formula, symmetry, method, remark, result
K2Co2O5, Cmce, r2SCAN+U, -, compression modulus 42 GPa
Cs2ThI6, P-3m1, DFT-PBE, -, ΔE_f -1.44 eV atom⁻¹
Ca4Zr3Sb2F30, C2/m, PBE0, -, total magnetic moment per atom 0.00 μB/atom
Na14Bi5, C2/m, DFT-r2SCAN, -, ΔE_f -0.48 eV atom⁻¹
K₄ZnAs₂, "R-3m, rhombohedral", DFT-HSE06, -, calculated minimum direct band gap 1.44 eV
Ni₃ZnAl₂, "P-3m1, trigonal", DFT-r2SCAN, -, compression modulus 174 GPa
Li₂CdCl₄, "C2, monoclinic", r2SCAN+rVV10, -, mass per unit volume 2.93 g cm⁻³; decomposition energy (negative if stable) 33 meV/atom; cohesive energy per atom 3.20 eV atom⁻¹
Ba₄Fe₃PtO₁₂, "Im-3, cubic", DFT-PBE, -, mean atomic volume 12.8 Å³/atom
LiFe₂F₆, "C2, monoclinic", DFT-r2SCAN, -, calculated band gap 0.00 eV
LiH, Fm-3m, a fit to the RPA's screening (on r2SCAN's bands), -, screening wave vector 1.17 Å⁻¹
TlNbO₃, "R-3, rhombohedral", DFT-PBEsol, -, mean atomic volume 17.0 Å³/atom
BaAgZnP₂, "I-4m2, tetragonal", DFT-r2SCAN, -, modulus of elasticity in shear 23 GPa; Young's modulus 61 GPa
HfFe₂Ge₂, "I4/mmm, tetragonal", DFT-r2SCAN, -, mean atomic volume 15.2 Å³/atom
CsMn2AsS, Cmcm, DFT-r2SCAN, -, mean atomic volume 25.8 Å³/atom
RbReO4, I41/amd, DFT-HSE06, -, calculated minimum direct band gap 5.89 eV
Mo2Mn4AlSi, R-3m, DFT-r2SCAN, the magnetic order is undecided, total magnetic moment per atom 1.33 μB/atom